Compound & Space group & Case & Functional & Remark & Result \\
\hline
MgSc7In23TcS48 & R3 & - & r²SCAN & the magnetic order is undecided & total magnetic moment per atom 0.04 μB per atom \\
KXe34F & P-6m2 & (11-22) surface & r2SCAN+rVV10 & - & IP 2.77 eV \\
Pt3Cu4Be16Ge & P-43m & - & r²SCAN & - & average volume per atom 9.4 A^3/atom \\
orthorhombic BeTiN2 & Pna2_1 & - & r2SCANh & - & calculated minimum direct band gap 3.58 eV; calculated density 3.67 g/cm³; decomposition energy ΔEd (compound minus competing phases) 86 meV atom⁻¹ \\
triclinic Cs15Na5CoMo9O40 & P1 & - & r2SCAN+U & - & average volume per atom 20.4 A^3/atom \\
hexagonal Hf3Ga2B4(0001) slab & P-6m2 & slab: large & r²SCAN & - & H adsorption energy (r2SCAN) -0.16 eV \\
orthorhombic Ba8Zr3Sb4O24 & Cmmm & - & r²SCAN & - & K0 134 GPa \\
hexagonal ordered InSe0.75S0.25(11-20) slab & P6_3mc & - & r2SCAN+rVV10 & - & surface energy γ 0.77 J m⁻² \\
orthorhombic NiIr2(013) slab & Immm & ISPIN = 1 & r²SCAN & - & WF 5.54 eV \\
CdF2·2H2O & I-4m2 & - & r2SCAN+rVV10 & - & ΔHf -1.53 eV per atom \\
orthorhombic BaCdSe2(001) slab & Pnma & - & the study of adsorption in HSE06+D4 (starting from r2SCAN's structures) & - & O* adsorption energy ΔE_ads (hybrid DFT, HSE06+D4) 1.90 eV; S* adsorption energy ΔE_ads (hybrid DFT, HSE06+D4) 0.52 eV; difference in adsorption energies ΔE_ads(O) − ΔE_ads(S) from D4-corrected HSE06 1.38 eV \\
LaAl(CN2)3 & R3c & - & r²SCAN & - & total magnetic moment per atom 0.00 μB per atom \\
tetragonal Ta2WAu(110) slab & P4/nmm & - & r²SCAN & on (110), next to Ta and W & final-state energy for H2O dissociation onto adjacent sites (r2SCAN) -2.82 eV \\
La4Pd2HfTe8 & I-4 & - & HSE06 & - & calculated minimum direct band gap 1.29 eV \\
Ga2Ti4N3 & P-3m1 & (01-13) surface & r²SCAN & - & WF 3.35 eV \\
MnW16ReS36 & Pm & - & r2SCAN+rVV10 & - & calculated density 7.38 g/cm³; decomposition energy ΔEd (compound minus competing phases) 35 meV atom⁻¹; cohesive energy 5.61 eV per atom \\